compound  case  theory  mean Li bond length in the bulk-like region of a domain [Å]  average lithium bond length at the domain wall [Å]  average Li bond length at the saddle point of domain-wall motion [Å]
180° domain wall parallel to (314̄0) in LiI (wurtzite, P6_3mc)  an IDB* with a kink every 3½ cells, whose step moves those kinks, at -3% biaxial strain across the polar axis  r2SCAN+rVV10  2.723  2.720  2.714